First-principles data

Within GLLB-SC, orthorhombic Tl2PdF3Br (Amm2) (+6.75% shear strain between [001] and [100]) is found to have a directional harmonic mean hole mass ⟨1/m_h*⟩⁻¹ of 1.319 m₀. Within rVV10, C6H14N8NiO2 (P21/c) (at 8 GPa) (remark: doubtful) is found to have a directional harmonic mean hole mass ⟨1/m_h*⟩⁻¹ of 3.983 m₀. Within hybrid DFT (HSE06), rhombohedral Ba2LaTaO6 (R-3) (+1.5% uniaxial strain along [1-100], other dimensions held) (remark: doubtful) is found to have a directional harmonic mean hole mass ⟨1/m_h*⟩⁻¹ of 1.787 m₀. Within SCC-DFTB+LJ (tight binding), C16H8N2 (P-1) (at 3 GPa) (remark: doubtful) is found to have a directional harmonic mean hole mass ⟨1/m_h*⟩⁻¹ of 6.944 m₀. cubic xenon (Fm-3m) was studied in MS2, where its directional harmonic mean hole mass ⟨1/m_h*⟩⁻¹ equals 2.167 m₀. Within MS-PBEl, rhombohedral Na3SbF6 (R3) is found to have a directional harmonic mean hole mass ⟨1/m_h*⟩⁻¹ of 5.767 m₀. rhombohedral CdIn4P4S (R3m) (+1% biaxial strain in the (0001) plane) was studied in PBEsol+D3, where its directional harmonic mean hole mass ⟨1/m_h*⟩⁻¹ equals 0.146 m₀. Within DFT (r2SCAN), orthorhombic Ti3Pd3Ge2Si (Imm2) is found to have a directional harmonic mean hole mass ⟨1/m_h*⟩⁻¹ of 0.796 m₀. Within DFT (PBEsol), monoclinic Ca4SbBr5 (C2/m) is found to have a directional harmonic mean hole mass ⟨1/m_h*⟩⁻¹ of 0.492 m₀. Within DFT (PBEsol), orthorhombic CaPbSn2Te4 (Imma) (Imma order with 62% unlike pairs) (remark: doubtful: the gap is so narrow that the bands may be inverted) is found to have a directional harmonic mean hole mass ⟨1/m_h*⟩⁻¹ of 0.041 m₀. triclinic H3Se2 (P1) (at 3 GPa) was studied in DFT (r2SCAN), where its directional harmonic mean hole mass ⟨1/m_h*⟩⁻¹ equals 0.925 m₀. Within DFT (r2SCAN), cubic TiRuAl2 (F-43m) (+2.25% biaxial strain in the (111) plane) is found to have a directional harmonic mean hole mass ⟨1/m_h*⟩⁻¹ of 0.605 m₀, an energy relative to the unstrained structure of 15.81 meV atom⁻¹ and a mean in-plane stress (negative in compression) of 7.812 GPa.